First-principles data

* La2Pd4Pt2Al in C2/m: PET-OMat-S (machine-learned potential) formation energy -0.92 eV/atom
* Br₂H₂Hf₂OTe in Pm: SevenNet-l3i5+D3(BJ) (machine-learned potential) bulk modulus 47 GPa
* Pd₃S in Cmcm, +3% axial strain in the [100] direction: r²SCAN density of states within about 0.2 eV of the Fermi level 0.368 states/eV per atom, energy relative to the unstrained cell 4.697 meV/atom, uniaxial stress, positive in tension 2.885 GPa
* Ta2Co3Ir in R-3m: PET-OMat-S (machine-learned potential) formation energy -0.30 eV/atom
* Hg2Zn3S5 in R3m, -3% uniaxial strain along [1-100]: r²SCAN volume 21.8 Å³/atom
* Y4AsP2Sb in Imma, Imma order with 46% unlike pairs: r²SCAN density 5.095 g/cm³, mean distance to the nearest neighbour 2.882 Å, lattice constant a 8.246 Å, lattice constant b 8.295 Å, lattice constant c 11.71 Å
* CdLaPTe in R3̄m: GGA-PBEsol lowest optical phonon at the zone centre (negative if imaginary) 25.93 cm⁻¹
* CoIrTa in Pmma: r²SCAN theoretical band gap 0.00 eV